formula & space group & method & remark & mean atomic volume [Å^3/atom] \\
\hline
Fe₃Co & Pm-3m & DFT-PBEsol & doubtful & 9.8 \\
Ge₂Si & P3m1 & DFT-PBE & - & 22.7 \\